Calculated properties

Formula & Symmetry & Case & Functional & Result & measured \\
\hline
Ge$_{3}$Y & Cmcm & - & r²SCAN & net magnetic moment 0.00 μB/atom & - \\
As$_{2}$MgZn$_{2}$ & P$\bar{3}$m1 & - & HSE06 & theoretical band gap 0.68 eV & - \\
LiPd2Sn & Fm-3m & - & r²SCAN & formation energy -0.64 eV/atom & - \\
Se$_{3}$SnZr & R3m & - & HSE06+D3 & density 5.98 g/cm³; energy above competing phases 59 meV/atom & - \\
OsSSb & P2$_{1}$/c & - & r²SCAN & density 10.19 g/cm³; energy above competing phases -55 meV/atom; cohesive energy 4.83 eV/atom & density = 10.35 g/cm³ (arsenopyrite type, 298 K, X-ray density) \\
chalcopyrite CuS$_{2}$Tl & I$\bar{4}$2d & - & r²SCAN+rVV10 & density 6.28 g/cm³; energy above competing phases 3 meV/atom; cohesive energy 3.47 eV/atom; states at Fermi level 0.02 per eV per atom & density = 6.32 g/cm³ (chalcopyrite) \\
Cl$_{14}$Po$_{3}$Zr$_{3}$ & P2 & - & HSE06 with spin-orbit coupling & band gap with spin-orbit coupling in HSE06 1.17 eV; spin splitting at the valence edge in HSE06 431 meV; Rashba coefficient of the valence edge in HSE06 2.70 eV Å; share of Rashba's pattern in the valence edge's spins in HSE06 15 %; share of the valence edge's spins on one axis in HSE06 100 %; overall share of the valence edge's spins on one axis in HSE06 100 % & - \\
SrHf3S6 & C2/m & wavelength: 633, thickness: 10 & PBEsol & least plasma energy over polarisations 1.10 eV; width of the clear window above the lowest plasmon 0.67 eV; reflectance at 633 nm 17 %; plasmonic quality −ε1/ε2 at 633 nm 0.00; lightness L* 58; redness a* -11 & - \\
Ba2Ir2I & R-3m & wavelength: 1550, thickness: 10 & PBE & least plasma energy over polarisations 0.66 eV; width of the clear window above the lowest plasmon 0.00 eV; reflectance at 1550 nm 31 %; plasmonic quality −ε1/ε2 at 1550 nm 0.00; lightness L* 65; redness a* 5 & - \\
AlMnOs$_{2}$ & Fm$\bar{3}$m & - & r²SCAN & volume 13.2 Å³/atom & - \\
BCNb & Cmcm & - & PBEsol & formation energy -0.37 eV/atom & - \\
Cl$_{2}$Li$_{5}$N & R$\bar{3}$m & - & r²SCAN & density 1.84 g/cm³; energy above competing phases 0 meV/atom; cohesive energy 3.18 eV/atom & - \\